Computed values

LDA gives Na/Ta co-doped SrTiO3 perovskite (1 Na replacing Sr and 1 Ta replacing Ti per 8 f.u.) (one quasi-random cell, stress-free) (remark: not checked against measurements) an energy with respect to 0.875 SrTiO3 + 0.125 NaTaO3 in their perovskite phases of 38.8 meV per formula unit.